DFT results

crystal & space group & system & functional & remark & result \\
\hline
FeCoHfSi$_2$ & I$\bar{4}$m2, No. 119 & Co-site Au (AuCo), 1 in every 5 substituted & DFT-PBEsol & - & density of states within about 0.4 eV of the Fermi energy 0.540 states/eV per atom \\
FrNa2Bi & Pmmn & (100) surface, 8.2 Å film & MS-B86bl & - & density of states within about 0.2 eV of the Fermi energy 0.455 states/eV per atom \\
MnCo$_4$ & I4/m, No. 87 & (101) surface plane, d$_{slab}$ = 8.7 Å & DFT-r2SCAN & - & workfunction 4.42 eV \\
CaSn2Te3 & P-3m1 & (11-20) surface, 4.5 Å film & HISS & - & theoretical band gap E$_g$ 2.54 eV \\
AuGa & Pnma, No. 62 & Ga-site Pb (PbGa), 1 in every 16 substituted & DFT-PBEsol & doubtful: it relaxed to a cell whose proportions differ from the given one's by over 8% & density of states within about 0.4 eV of the Fermi energy 0.275 states/eV per atom \\
Hf$_2$ZrTaS$_8$ & P2/m, No. 10 & neutral Zr antisite on the Hf site (ZrHf) (site 1 of 2), 24-atom host supercell & DFT-r2SCAN & - & density of states within about 0.4 eV of the Fermi energy 0.279 states/eV per atom \\
RbAg3Se2 & C2/m & neutral Se interstitial, 36-atom cell & SG4 & - & theoretical max. energy gap near E$_F$ 0.308 eV; theoretical electronic gap between occupied and empty levels 0.308 eV \\
vacancy-ordered double perovskite Cs$_2$SnBr$_6$ & - & (111) surface plane, d$_{slab}$ = 6.2 Å & r²SCAN+D3(BJ) & - & valence band maximum below the vacuum level 6.59 eV \\
MgZnS$_2$ & P$\bar{4}$m2, No. 115 & Zn-site Sb (SbZn), 1 in every 8 substituted & PBEsol+SOC & - & net magnetic moment of the simulation cell (spin only) 0.944 Bohr magnetons; maximum site-projected spin moment 0.211 Bohr magnetons; maximum absolute local orbital moment 0.005 Bohr magnetons \\
Hf$_3$AlN & Cmcm, No. 63 & N-site Se (SeN), 1 in every 6 substituted & GAM & - & density of states within about 0.4 eV of the Fermi energy 0.474 states/eV per atom \\
InSbSSe$_2$ & - & neutral Se antisite on the In site (SeIn) in a sheet, 35-atom host supercell & DFT-PBEsol & doubtful: the cell isn't fully relaxed & net magnetic moment of the simulation cell (spin only) 0.992 Bohr magnetons; maximum site-projected spin moment 0.220 Bohr magnetons \\
ZrCoGe & Cmc2$_1$, No. 36 & - & DFT-r2SCAN & - & density of states within about 0.4 eV of the Fermi energy 0.842 states/eV per atom \\
MgPb$_4$Se$_5$ & C2/m, No. 12 & (100) surface plane, d$_{slab}$ = 12.2 Å & DFT-HSE06 & - & CBM depth below vacuum 3.18 eV \\
ScHfRhCo & F$\bar{4}$3m, No. 216 & (110) surface plane, d$_{slab}$ = 11.2 Å & DFT-r2SCAN & - & net spin moment 0.15 Bohr magnetons per atom \\
CuNb2Se6 & C2/m & sheet, 1 layer & r²SCAN+D3(BJ) & - & workfunction 5.21 eV \\
Co$_2$Ni$_3$ & R$\bar{3}$m, No. 166 & (0001) surface plane, d$_{slab}$ = 10.0 Å & DFT-r2SCAN & - & E$_{surf}$ 1.97 J/m^2 \\
LaCoBN & P4/nmm, No. 129 & - & DFT-HSE06 & doubtful: it includes the strain energy of another functional's geometry & heat of formation -0.82 eV/atom \\
CuC$_2$N$_3$ & Cmcm, No. 63 & Cu-site Pt (PtCu), 1 in every 6 substituted & PBE0 & doubtful & net magnetic moment of the simulation cell (spin only) 0.500 Bohr magnetons; maximum site-projected spin moment 0.127 Bohr magnetons \\
Cs2Sb2Al2O7 & P-3m1 & (10-10) surface, 9.9 Å film & DFT-PBEsol & - & E$_{surf}$ 1.03 J/m^2 \\
PtGaGe & F$\bar{4}$3m, No. 216 & (110) surface plane, d$_{slab}$ = 4.2 Å & DFT-r2SCAN & - & density of states within about 0.2 eV of the Fermi energy 0.362 states/eV per atom \\
TaSnS4 & C2/m & - & HSE06+D3(BJ) & - & theoretical band gap E$_g$ 0.00 eV \\
WMoVSe$_6$ & - & neutral Se vacancy (Vac$_\text{Se}$) (next to 1 V and 2 W) in a sheet, 27-atom host supercell & r²SCAN+rVV10 & doubtful & valence band maximum below the vacuum level 5.47 eV \\
IrCo$_3$Ni & Cm, No. 8 & - & DFT-r2SCAN & - & volume 11.8 Å³ per atom \\
AuZnGe & F$\bar{4}$3m, No. 216 & (110) surface plane, d$_{slab}$ = 10.7 Å & DFT-r2SCAN & - & workfunction 4.71 eV \\
GaAlS$_3$ & Cmc2$_1$, No. 36 & - & PET-OMat-S+D3(BJ) (machine-learned potential) & - & compression modulus 42 GPa \\
BaMgAgGa & R3m, No. 160 & (11$\bar{2}$0) surface plane, d$_{slab}$ = 9.4 Å & DFT-PBEsol & - & E$_{surf}$ 0.68 J/m^2 \\
NaCuC$_2$ & P4/mmm, No. 123 & (110) surface plane, d$_{slab}$ = 10.5 Å & DFT-r2SCAN & - & E$_{surf}$ 0.22 J/m^2 \\
Y$_2$CoS$_2$Te$_2$O$_{14}$ & P$\bar{1}$, No. 2 & - & DFT-HSE06 & - & theoretical max. energy gap near E$_F$ 4.694 eV; theoretical electronic gap between occupied and empty levels 4.694 eV; maximum site-projected spin moment 2.695 Bohr magnetons \\
Ti$_4$AuAsN$_2$ & P$\bar{6}$m2, No. 187 & (11$\bar{2}$0) surface plane, d$_{slab}$ = 6.1 Å & DFT-r2SCAN & - & workfunction 3.61 eV \\
CrCo$_2$Ga & Fm$\bar{3}$m, No. 225 & Ga-site Zn (ZnGa), 1 in every 8 substituted & BEEF-vdW & - & density of states within about 0.4 eV of the Fermi energy 1.068 states/eV per atom; spin polarization around the Fermi energy 74.07 %; net magnetic moment of the simulation cell (spin only) 23.44 Bohr magnetons; maximum site-projected spin moment 1.547 Bohr magnetons \\
Ta2Pt & I4/mcm & (100) surface, 12.7 Å film & mTASK & - & workfunction 3.17 eV \\
Ca$_3$ZnAl$_3$Ge$_2$ & P$\bar{6}$2m, No. 189 & neutral Ca vacancy (VCa), 27-atom host supercell & HSE12s+SOC & - & density of states within about 0.4 eV of the Fermi energy 0.214 states/eV per atom \\